DFT results

NiPd2Si8Ti5 (space group Pm) / PET-OMat-S (machine-learned potential) / bulk modulus K: 143 GPa
Ga2MoTi2(101) surface (space group P4/mbm), 12.1 Å thick film / PBEsol / electronic density of states near the Fermi level (within about 0.2 eV): 0.721 states/eV per atom
AlW(101) surface (space group P4/nmm), 11.3 Å thick film / r2SCAN+SOC / calculated E_gap: 0.00 eV
As4Ga4SZn(11-20) surface (space group R3m), 6.0 Å thick film / mBEEF (remark: doubtful: it includes the strain energy of another functional's geometry) / surface energy: 0.66 J/m²